With r2SCAN, we obtain for HfPdAgGa (F-43m) a near-Fermi-level density of states (DOS, window half-width ≈ 0.2 eV) of 0.338 states/eV per atom and a mean magnitude of the group velocity on the Fermi surface of 5.777 10⁵ m/s.